DFT results

| formula | system | method | V–O distance to the leaving group [angstrom] | magnitude of the imaginary wavenumber [cm⁻¹] |
|---|---|---|---|---|
| TS3 (VO(OH)2-OVO(OH)2 + HF, V–O cleavage path, V2O5 cluster model, aq.) | 3 further explicit waters, etchant at 1 mol/L, a path on which the metal first binds the new group; at this point: V-O breaks | B3LYP-D4/C-PCM | 2.563 | 70 |